Calculated properties

Q: What does HSE give for Ta₅W₄Cu(101) surface [P4/mmm] (12.6 Å thick) (remark: doubtful: it includes the strain energy of another functional's geometry)?
A: The surface energy is 3.42 J/m2.

Task: estimate the HSE result for the (110) surface of ZrRh5In4 [P4/mmm] (6.9 Å film) (remark: doubtful: it includes the strain energy of another functional's geometry).
Answer: surface energy 1.31 J/m2

Task: estimate the r²SCAN+rVV10 result for the (100) surface of Cs2SrPb2Se4 [C2/m] (8.3 Å film) (remark: doubtful: it includes the strain energy of another functional's geometry).
Answer: surface energy 0.23 J/m2

Q: What does r²SCAN give for B₃NPAs(010) surface [Cm] (4.4 Å thick)?
A: The surface energy is 0.90 J/m2.